Computed values

[ωB97M-V/SMD//B3LYP-D4] third transition state for Si–O bond cleavage in Si(OH)3-OSiH3 (SiO2 cluster model) by H3PO4 in water, 2 further explicit waters, etchant at 1 mol/L, associative path; at this point: Si-O breaks: Si(central)–O(leaving) Wiberg index = 0.21, intrinsic atomic orbital (IAO) charge on the Si center = 1.90 e, IAO-derived partial atomic charge on the O being displaced = -0.87 e
[ωB97M-V/SMD//B3LYP-D4] second transition state in the aqueous cleavage of the Si-O bond of Si(OSiH3)3-OSiH3 (a cluster model of SiO2) by HF with H3PO4, 3 further explicit waters, etchant at 1 mol/L, its parts already together, associative path; at this point: H transfer: Si(central)–O(leaving) Wiberg index = 0.45, intrinsic atomic orbital (IAO) charge on the Si center = 1.90 e, IAO-derived partial atomic charge on the O being displaced = -0.91 e
[ωB97M-V/SMD//B3LYP-D4] first transition state of Si-O bond breaking in the aqueous etching of SiGe by HF (modeled with the SiH2(GeH3)-OH cluster), 3 further explicit waters, etchant at 1 mol/L, associative path; at this point: Si-F forms and 2 H transfers: Si(central)–O(leaving) Wiberg index = 0.55, intrinsic atomic orbital (IAO) charge on the Si center = 0.94 e, IAO-derived partial atomic charge on the O being displaced = -0.92 e, bond order (Wiberg) of the nascent Si–F bond = 0.31
[ωB97M-V/SMD//B3LYP-D4] second intermediate in the aqueous cleavage of the Si-O bond of Si(OH)3-OAs(OH)2 (a cluster model of arsenic-doped oxide) by H2F3⁻, 3 further explicit waters, etchant at 1 mol/L, associative path; at this point: adduct: Si(central)–O(leaving) Wiberg index = 0.36, intrinsic atomic orbital (IAO) charge on the Si center = 1.92 e, IAO-derived partial atomic charge on the O being displaced = -0.79 e, Wiberg index of the Si–F bond just formed = 0.51
[ωB97M-V/SMD//B3LYP-D4] second transition state in the aqueous cleavage of the Si-O bond of SiF-O at a bridgehead of the cage Si(OSiH2O)3SiH (a cluster model of SiO2) by HF, 3 further explicit waters, etchant at 1 mol/L, associative path; at this point: H transfer: Si(central)–O(leaving) Wiberg index = 0.40, intrinsic atomic orbital (IAO) charge on the Si center = 1.97 e, IAO-derived partial atomic charge on the O being displaced = -0.90 e
[ωB97M-V/SMD//B3LYP-D4] the fifth transition state in the aqueous cleavage of the Si-O bond of Si(OH)3-OB(OH)3⁻ (a cluster model of borosilicate glass) by HF with HCl, 3 further explicit waters, etchant at 1 mol/L, its parts already together, associative path; at this point: Si-O breaks: Si(central)–O(leaving) Wiberg index = 0.09, intrinsic atomic orbital (IAO) charge on the Si center = 1.98 e, IAO-derived partial atomic charge on the O being displaced = -0.78 e
[ωB97M-V/SMD//B3LYP-D4] the first transition state in the aqueous cleavage of the Si-O bond of Si(OSiH3)(OH)F-OSiH3 (a cluster model of SiO2) by water (helped by NH3), 3 further explicit waters, etchant at 1 mol/L, associative path; at this point: Si-O forms and H transfer: Si(central)–O(leaving) Wiberg index = 0.71, intrinsic atomic orbital (IAO) charge on the Si center = 1.94 e, IAO-derived partial atomic charge on the O being displaced = -1.02 e, bond order (Wiberg) of the nascent Si–O bond = 0.20
[ωB97M-V/SMD//B3LYP-D4] second intermediate in the aqueous cleavage of the Si-O bond of Si(CH3)(OH)2-OSiH3 (a cluster model of a low-k organosilicate) by H2O2 (keeping its O-O bond), 3 further explicit waters, etchant at 1 mol/L, associative path; at this point: adduct: Si(central)–O(leaving) Wiberg index = 0.31, intrinsic atomic orbital (IAO) charge on the Si center = 1.78 e, IAO-derived partial atomic charge on the O being displaced = -0.85 e